When Mg2Tl3As3 (P4mm) is calculated with DFT-LDA, the V/N is 22.7 Å³/atom.